Calculated properties

formula & space group & case & method & remark & highest phonon wavenumber at q = 0 (without LO–TO splitting) [cm⁻¹] \\
\hline
Zr$_2$Zn$_3$Ga & No. 25 & - & DFT (PBEsol) & without LO-TO splitting & 263 \\
Hg$_4$SiGe$_3$ & No. 160 & - & PET-OMat-S (machine-learned potential) & without LO-TO splitting & 385 \\
In3Ga5P2As6 & R3m & - & DFT (PBEsol) & without LO-TO splitting & 349 \\
CdHgVO4 & Cm & - & DFT (PBEsol) & without LO-TO splitting & 820 \\
Cd$_2$Hg$_3$STe$_4$ & No. 8 & -2.4% uniaxial strain along [010], other dimensions held & N12 & without LO-TO splitting & 256 \\
Ta$_3$Pt$_4$Cu & No. 47 & - & DFT (r2SCAN) & without LO-TO splitting & 187 \\
CaZnSn & P63mc & - & hybrid DFT (HSE06) & without LO-TO splitting & 223 \\
NbPtAl$_2$ & No. 123 & +0.75% uniaxial strain along [001] & DFT (PBEsol) & without LO-TO splitting & 341 \\